At the DFT (r2SCAN) level, Cs4Pb4I3Cl9 in Pm shows a mean nearest-neighbour (NN) separation for iodine of 3.228 Å and a mean nearest-neighbour (NN) separation for chlorine of 2.860 Å.